First-principles data

1. cubic Rb2LiAlH6 in Fm-3m, (110) face, slab thickness = 11.3 Å: hybrid DFT (HSE06) electron affinity χ 1.72 eV
2. rhombohedral Rb2CdSe2O6 in R-3m, As substitutional on O, site fraction 1/24: hybrid DFT (HSE06) cell parameter a 5.873 Å, c 20.33 Å, mean shortest interatomic distance from the doping site 2.337 Å, relative variation of the volume per atom 4.799 %
3. BaCaZn, (100)-oriented film, ~14 Å thick, indexed on the ordered crystal's axes, outermost Ca replaced by Sr: hybrid DFT (HSE06) density of states within about 0.2 eV of the Fermi energy 0.806 states/eV per atom
4. monoclinic CuHg2InSe4 in Cm, neutral In vacancy, supercell size: 32 atoms: hybrid DFT (HSE06) theoretical largest energy gap near the Fermi level 0.327 eV, theoretical E_gap (HOMO-LUMO) 0.000 eV
5. Ba10Bi4O3 in I4/mmm, In substituting for Bi (9-fold site), 1 in 8: DFT (r2SCAN) ΔE_sub 1.46 eV
6. cubic Cs2RbGaF6 in Fm-3m, (110) face, slab thickness = 12.9 Å: DFT-PBEsol electron affinity χ 1.62 eV
7. Ni2SiO4 in Fd-3m, Au substituting for Ni, 1 in 16: hybrid DFT (HSE06) (remark: doubtful) theoretical largest energy gap near the Fermi level 2.159 eV, theoretical E_gap (HOMO-LUMO) 1.074 eV, total magnetization of the cell 29 Bohr magnetons, highest spin moment of any atom 1.720 Bohr magnetons
8. tetragonal NbWMo3 in I4mm, (100) face, slab thickness = 6.3 Å: DFT (r2SCAN) (remark: doubtful: the cells may differ in a second way, such as a distortion that only some of them made, so their differences needn't come from the stated change) surface energy per unit area 3.55 J m-2